{"formula": "Ba2MgB2O6", "sg": "R-3m", "case": "Be substituting for B", "xc": "HSE06 hybrid DFT", "remark": "further charges may be stable", "ε(0/-) − Ev [eV]": 0.76, "Ec − ε(0/-) [eV]": 5.84}
{"formula": "Ta2AuSe6", "sg": "C2/m", "xc": "r2SCAN+rVV10", "basal spacing of the crystal [Å]": 6.21, "minimum interlayer atom–atom distance [Å]": 3.59}
{"formula": "RhY3", "sg": "Pnma", "case": "Cu at infinite dilution", "xc": "r2SCAN meta-GGA", "remark": "it replaces Rh", "E_sol at the solubility limit [eV]": 0.06, "change in volume on solute incorporation [Å³ per solute atom]": 1.6}
{"formula": "FeSbSe", "sg": "P21/c", "case": "O on Se's site", "xc": "r2SCAN with HSE06 band edges", "photoluminescence linewidth at 300 K for recombination of a valence-band hole with the defect in charge state +1 [eV]": 0.24}